Formula; Space group; Method; Remark; Formation energy from the elements [eV atom⁻¹]
Cu5 Mg3; Amm2, no. 38; PET-MAD-S 1.6 (machine-learned potential); -; -0.02
Ta2NbVO10; Pm; SCAN; doubtful: it includes the strain energy of another functional's geometry; -2.75